Calculated properties

DFT-HSE06 gives the (11-20) facet of SrCa2N2 (space group P-3m1) (5.9 Å thick film) a computed minimum direct band gap of 1.191 eV.
SCAN+rVV10 predicts that the (110) facet of PdNi3B2 (space group Fmm2) (5.6 Å thick film) (remark: doubtful: the cells may differ in a second way, such as a distortion that only some of them made, so their differences needn't come from the stated change) has a DOS within ~0.2 eV of EF of 0.621 states/eV per atom.
DFT-PBEsol gives Ti3Nb3Si4 (space group Amm2) a cell parameter a of 3.444 Å, a unit-cell parameter b of 9.405 Å and a c of 9.363 Å.
DFT-r2SCAN gives the (010) surface of ZrSSe (space group Pnma) (3.8 Å film) an EA of 4.53 eV.